Compound	System	Functional	Remark	Work function φ [eV]
CsCl-type FeV (1 1 0) surface	8.0 Å thick film	r²SCAN+rVV10	doubtful	4.5